N on O's site with added F near the interface of amorphous SiO2 on amorphous InGaZnO4 (model 2), 6.4 angstroms inside the InGaZnO4 (amorphous) from interface 1 by r²SCAN (remark: one site in one model; includes a wider rearrangement of the stack; an unsure charge correction; a nearby site is lower; a lower state of another sort isn't counted; not checked against measurements) => Eb (positive if bound) vs. interstitial F 7.0 Å into amorphous InGaZnO4, EF at the valence band maximum of amorphous InGaZnO4 0.73 eV